| Formula | Space group | System | Theory | Result |
|---|---|---|---|---|
| Mg3VO4 | P2/c | (121) surface, ending in Mg3VO4 over Mg3VO4, from the bulk band edges | r²SCAN+U | conduction band minimum below the vacuum level -0.2 eV |
| zircon-type HfSiO4 | - | Ni(i) diffusion, charge state +2, unpaired electrons: 2 | HSE06 hybrid DFT | migration energy along [0 0 1] 0.79 eV |